PBE0@PBE predicts that monoclinic ordered Sn₀.₄Si₀.₆ in Cm (ε_biax = +1% in the (001) plane) has a calculated bandgap of 1.34 eV. LAK predicts that rhombohedral NaAuC₂N₂ in R3̄ has a calculated bandgap of 1.97 eV. DFT-PBE predicts that orthorhombic GeSi₂O₆ in C222 (uniaxial ε_[001] = +1.6%, ε⊥ = 0) has a calculated bandgap of 4.33 eV. HSE06@PBE gives trigonal ordered MoS₀.₅Se₁.₅ in P3̄m1 a calculated bandgap of 0.88 eV.